the molybdenum platinum carbide Mo2PtC (P-3m1) was studied in DFT-r2SCAN, where its average partial charge on molybdenum by Bader partitioning equals 1.06 e, its average partial charge on platinum by Bader partitioning equals -0.71 e and its average partial charge on carbon by Bader partitioning equals -1.41 e. Within r²SCAN+U+rVV10, C3H4FeO5 (Pc) is found to have an average partial charge on iron by Bader partitioning of 1.54 e, an average partial charge on hydrogen by Bader partitioning of 0.19 e, an average partial charge on carbon by Bader partitioning of 1.32 e and an average partial charge on oxygen by Bader partitioning of -1.25 e.